{"formula": "baddeleyite-type HfO2", "case": "La_Hf center, charge +2, spin 3/2, about C1 symmetry, nucleus: Hf with 7 O at 2.00 to 2.31 Å, 7.45 Å from the atom with the most spin", "xc": "HSE06", "remark": "a lower, rearranged state exists", "integrated spin magnetization in the atom's Voronoi volume [electrons]": -0.013, "site-projected net spin of s character (PAW sphere) [electrons]": -0.001, "integrated d spin density inside the atomic PAW sphere [electrons]": -0.013}
{"formula": "the reaction Mo(C6H6)2(g) + 3 SiH2Cl2(g) → MoSi2(s) + 2 C6H6(g) + SiCl2(g) + H2(g) + 4 HCl(g)", "xc": "ωB97M-V with measured sublimation enthalpies and rev-vdW-DF2's formation energy of the solid", "remark": "this method missed its lab check", "ΔH(298 K) of reaction [eV]": 0.78}
{"formula": "protolytic elimination of C2H6 from Ga(C2H5)2(OH) + H2O to form Ga(C2H5)(OH)2 in the gas phase", "xc": "ωB97M-V//ωB97X-D3(BJ)", "quantum tunnelling correction factor at 100 °C from the Eckart model for the highest transition state": 4.5, "quantum tunnelling correction factor at 200 °C from the Eckart model for the highest transition state": 2.4, "quantum tunnelling correction factor at 300 °C from the Eckart model for the highest transition state": 1.8, "quantum tunnelling correction factor at 400 °C from the Eckart model for the highest transition state": 1.5}
{"formula": "boundary diffusion of the substitutional-In/Ni-site-vacancy pair along the Σ3 (111) symmetric tilt boundary with [1-10] tilt axis in CsCl-type NiAl", "xc": "RPBE", "remark": "not checked against measurements; a lower path may exist", "migration barrier along [1-10] [eV]": 2.73, "migration barrier along [11-2] [eV]": 2.73, "lowest activation energy for migration along the boundary minus that in the bulk [eV]": 0.38, "migration barrier in the easiest direction minus the bulk's, plus the segregation energy [eV]": -1.28}